Calculated properties

DFT-r2SCAN run on Sillén-type BaBiO2Br (Cmcm) finished: net magnetic moment μ = 0.00 Bohr magnetons per atom
DFT-PBE run on Ni12B6Sb (R-3m) finished: net magnetic moment μ = 0.00 Bohr magnetons per atom
r2SCAN+rVV10 run on CsTlCd3Te4 (Ima2) finished: B0 = 19 GPa
DFT-r2SCAN run on Sc3Ni2CuGa3 (P-62m) finished: B0 = 116 GPa
DFT-r2SCAN run on CaAgSeF (P4/nmm) finished: net magnetic moment μ = 0.00 Bohr magnetons per atom
r2SCAN+U run on NiMn2GeO6 (R3) finished: computed energy gap = 0.24 eV
r2SCAN+U run on Mn2FeO6 (P-421m) finished: ρ = 5.10 g/cm3, energy relative to the most stable decomposition products = 61 meV/atom
r2SCAN+U run on La2FeCrO6 (P21/c) finished: formation enthalpy = -3.02 eV/atom
DFT-r2SCAN run on Na4Bi2HgO8 (P2/m) finished: ρ = 6.25 g/cm3, cohesive energy = 3.39 eV/atom
r2SCAN+rVV10 run on Mg2In2S5 (P-3m1) finished: average volume per atom = 22.2 Å³/atom
r2SCAN+U+rVV10 run on VF2 (P42/mnm) finished: current spin polarization P (maximized over direction) = 0.0 %, maximal altermagnetic spin-splitting energy = 0.00 eV, mean altermagnetic spin-splitting energy ⟨ΔE⟩ = 0.000 eV, altermagnetic (AM) stabilisation energy ΔE = min(E_non-AM) − min(EAM) = -3.9 meV per magnetic atom
r2SCAN+rVV10 with independent particles and HSE06's gap, at 589 nm run on K3Au(N3)2 (P-3m1), gap: HSE06, wavelength: 589, thickness: 500 finished: n at 589 nm (for ħω < direct Eg) = 2.00, Δn at 589 nm (for hν < direct Eg) = 0.347
r2SCAN+U run on KNa2CrF6 (Fm-3m) finished: formation enthalpy = -2.90 eV/atom
r2SCAN+U run on SnVO4 (Cmmm) finished: net magnetic moment μ = 0.17 Bohr magnetons per atom
DFT-r2SCAN run on YScS3 (Fddd) finished: ρ = 3.20 g/cm3, energy relative to the most stable decomposition products = 7 meV/atom, cohesive energy = 5.70 eV/atom [experiment: YScS3 (orthorhombic, Pna21): density = 3.63 g/cm³ (single crystal, X-ray density)]
DFT-r2SCAN run on YbFeB4 (Cmmm) finished: highest magnetic moment on any atom = 1.36 μB, magnetization = 0.00 T, abs((N_↑ − N_↓)/(N_↑ + N_↓)) at EF = 0.0 %, energy of the lowest non-ferromagnetic order relative to the ferromagnetic state = -31 meV per magnetic atom
DFT-r2SCAN run on Na2MnSnP (P4/nmm) finished: highest magnetic moment on any atom = 3.75 μB, magnetization = 0.00 T, abs((N_↑ − N_↓)/(N_↑ + N_↓)) at EF = 0.0 %, energy of the lowest non-ferromagnetic order relative to the ferromagnetic state = -523 meV per magnetic atom
DFT-r2SCAN run on KMgAlH6 (I4/mmm) finished: average volume per atom = 11.7 Å³/atom
r2SCAN+rVV10 run on Cs3(OH)3·2H2O (Imm2) finished: computed energy gap = 4.47 eV
r2SCAN+rVV10 run on K2PdCl4 (C2/m) finished: ρ = 2.82 g/cm3, energy relative to the most stable decomposition products = 29 meV/atom, cohesive energy = 3.28 eV/atom [experiment: K2PdCl4 (P4/mmm): density = 2.67 g/cm³ (flotation)]
r2SCAN+U run on Li2CoAlO4 (C2/m) finished: formation enthalpy = -2.38 eV/atom
DFT-r2SCAN run on CaRe2O6 (Pmc21) finished: average volume per atom = 12.3 Å³/atom
r2SCAN+rVV10 run on KNb(AsO4)2 (R-3) finished: formation enthalpy = -1.94 eV/atom
DFT-PBE run on CrCl2 (Pnnm) finished: formation enthalpy = -0.98 eV/atom [experiment: formation enthalpy = -94.56 kcal/mol (298 K)]